Calculated properties

Compound & Space group & Functional & Result \\
\hline
C2H6AlCl3Te & Pbcm & r2SCAN+rVV10 shifted to the HSE06 gap & static refractive index n(0) 1.74; high-frequency dielectric constant 3.04; refractive index at 589 nm 1.78; birefringence in the long-wavelength limit 0.036; birefringence at a wavelength of 589 nm 0.035; Vd 35 \\
Ga2Rh5Sb & Pbam & r²SCAN & zz component of the Ga electric-field-gradient tensor in its principal axis system 6.43 ×10²¹ V/m²; electric field gradient asymmetry η at the gallium nucleus 0.14; abs(CQ) for Ga 26.6 MHz; highest ν_NQR(Ga) 13.3 MHz; zz component of the Sb electric-field-gradient tensor in its principal axis system 11.1 ×10²¹ V/m²; electric field gradient asymmetry η at the antimony nucleus 0.01 \\